Calculated properties

## zinc-blende gallium arsenide in F-43m, beryllium substitutional on gallium neighboring a gallium antisite on the arsenic site, charge -1, C3v symmetry
RPBE at r2SCAN's lattice results
mean bond length d_Be–As from the defect Be to its 3 nearest As atoms (64-atom host supercell, 1×1×1 k-mesh): 2.202 Å